With DD-r2SCANH with spin-orbit coupling, we obtain for KSbB$_{2}$O$_{6}$ [Cc] a computed band-gap energy of 7.23 eV. Calculations on LiPbF$_{3}$ [P6$_{3}$] with hybrid DFT (HSE06) yield a computed band-gap energy of 6.41 eV.